Computed values

formula  space group  case  theory  remark  result  observed
L12 Fe3Al  Pm-3m  -  r2SCAN  -  largest atomic moment 2.58 μB; magnetisation 1.74 T; size of the spin polarisation at Fermi level 48 %; lead of parallel spins over the best other order 136 meV per magnetic atom  Fe3Al (Fm-3m): saturation magnetisation = 1.1 T (293 K); Fe3Al (bcc, CsCl superlattice): ordered moment = 2.14 μB (for Fe, Fe II site)
ordered Sn<sub>0.5</sub>Ge<sub>0.5</sub>Se<sub>0.5</sub>S<sub>0.5</sub>  P2<sub>1</sub>/m  -  strained cells' levels (r²SCAN, without spin-orbit coupling)  -  electrons' deformation potential 4.0 eV  -
NbRuSn  F-43m  -  r2SCAN  -  net moment 0.00 μB per atom  -
Sc<sub>3</sub>AlO  Pm-3m  -  r²SCAN+rVV10  -  frequency of ⁴⁵Sc's highest NQR line 2.62 MHz  -
Sr<sub>2</sub>Mg<sub>2</sub>Cu<sub>3</sub>Zn<sub>12</sub>(0001) surface  R-3m  -  r2SCAN  -  surface energy 0.93 J/m²  -
Cs<sub>2</sub>Hf<sub>3</sub>O<sub>6</sub>(O<sub>2</sub>)  P2<sub>1</sub>/m  -  r²SCAN0  -  energy of formation -3.00 eV per atom  -
Li2Ti3Pd2AuInAl2  Imm2  -  HSE06  -  energy of formation -0.56 eV per atom  -
MgCo2O4  P2/m  (10-2) surface, no spin  r2SCAN  -  surface energy 1.56 J/m²  -
KCu<sub>3</sub>Se<sub>2</sub>(0001) surface  P-3m1  -  r²SCAN+rVV10  -  surface energy 0.33 J/m²  -
LiBa3Nb2O5(BO3)2F  Imm2  -  r2SCAN  -  density 5.05 g/cm³; energy above competing phases 28 meV/atom; cohesive energy 6.32 eV/atom  -
KTe<sub>2</sub>  Immm  -  r2SCAN  -  contrast of the reflectance between polarisations at 633 nm 85 points  -
ZnPbP8  P4/nmm  -  r2SCAN  -  energy of formation -0.11 eV per atom  -
Mg<sub>6</sub>CoO<sub>8</sub>  Fm-3m  -  r²SCAN+U  -  calculated band gap 2.23 eV  -
CdI(0001) surface  R-3m  -  r²SCAN+rVV10  -  surface energy 0.10 J/m²  -
ScAl<sub>5</sub>C<sub>4</sub>O  R3m  -  r²SCAN+rVV10  -  density 3.19 g/cm³; energy above competing phases 52 meV/atom; cohesive energy 5.97 eV/atom  -
ZrSnTe3  Fddd  (111) surface  r2SCAN  -  ionization potential 5.13 eV  -
CsMgBr3  Pm-3m  -  r2SCAN  -  bulk modulus 29 GPa  -
FeCrO<sub>3</sub>  R3c  temperature: 300, mass of: Cr, mass: 27.0  Boltzmann equation in the hybrid HSE06, with Cr's mass set to 27  without scattering by spins  lattice thermal conductivity along b at 300 K by the Boltzmann equation in HSE06, with one element's mass changed 18.55 W/(m K); lattice thermal conductivity along c at 300 K by the Boltzmann equation in HSE06, with one element's mass changed 21.00 W/(m K)  -
LiBaYMg<sub>2</sub>Ag<sub>2</sub>Sb<sub>4</sub>(102) surface  P2<sub>1</sub>/m  -  r2SCAN  -  surface energy 0.53 J/m²  -
monoclinic Nd₂PdPtO₅  Pm, monoclinic  -  r2SCAN  -  volume 13.6 Å³ per atom  -
nickel metavanadate  C2/m  -  HSE06, on the structure from r²SCAN+U, of the electrons alone, at long wavelengths  -  refractive index 2.233; birefringence 0.214  -
ordered W<sub>0.5</sub>Mo<sub>0.5</sub>O<sub>3</sub>  R3  temperature: 300, mass of: W, mass: 96.0  Boltzmann equation in r²SCAN, with W's mass set to 96  -  mean lattice thermal conductivity at 300 K by the Boltzmann equation in r2SCAN, with one element's mass changed 4.70 W/(m K); lattice thermal conductivity in its best direction at 300 K by the Boltzmann equation in r2SCAN, with one element's mass changed 4.85 W/(m K); lattice thermal conductivity in its worst direction at 300 K by the Boltzmann equation in r2SCAN, with one element's mass changed 4.62 W/(m K); ratio of the best direction's lattice thermal conductivity to the worst's at 300 K by the Boltzmann equation in r2SCAN, with one element's mass changed 1.05; mean lattice thermal conductivity with one isotope of each element at 300 K by the Boltzmann equation in r2SCAN, with one element's mass changed 4.71 W/(m K); mean width of the phonons, as a share of their frequency, at 300 K by the Boltzmann equation in r2SCAN, with one element's mass changed 1.95 %  -
GdFeNi<sub>2</sub>  Cm  -  r2SCAN  -  energy of formation -0.24 eV per atom  -
SrCa<sub>3</sub>ZnSi<sub>7</sub>  P-6m2  spin-orbit: if heavy  anisotropic Eliashberg theory in r²SCAN  -  superconducting temperature by anisotropic Eliashberg theory in r2SCAN, with any correction for spin-orbit coupling 13.1 K  -
Rb<sub>4</sub>CuCdSnSb  Pmma  -  HSE06  -  calculated least direct gap 0.74 eV; calculated band gap with spin-orbit coupling 0.75 eV  -
Hg<sub>8</sub>Mo<sub>3</sub>O<sub>13</sub>  P2/c  -  HSE06  -  calculated band gap 1.98 eV  -
Pd<sub>5</sub>GeSb(101) surface  P4/mmm  -  r²SCAN+rVV10  -  surface energy 1.55 J/m²  -
ordered BeIn<sub>0.5</sub>Ga<sub>1.5</sub>SnAs<sub>4</sub>  P2  -  HSE06 with spin-orbit coupling  -  density-of-states mass of the n side's electrons 0.26 mₑ; calculated excess of its least direct gap over that gap 0.12 eV  -
Li2PdH3  C2/m  spin-orbit: if heavy  r²SCAN with the coupling to phonons  -  Sommerfeld coefficient γ in r2SCAN, with any correction for spin-orbit coupling 1.10 mJ/(mol K²)  -
Ag2CdSnSe4  P2/m  -  r2SCAN  -  density 7.06 g/cm³; energy above competing phases 65 meV/atom; cohesive energy 2.88 eV/atom; states at Fermi level 0.41 per eV per atom  Ag2CdSnSe4 (orthorhombic, Cmc21): density = 5.821 g/cm³ (X-ray density)
Mg2GaAl3C4  P-3m1  -  HSE06  -  electronic permittivity 7.44; lowest optical vibration at Γ 153 cm⁻¹; highest vibration at Γ, with the longitudinal shift 829 cm⁻¹  -
ZnInSbTe  R3m  -  r²SCAN+rVV10  -  net moment 0.00 μB per atom  -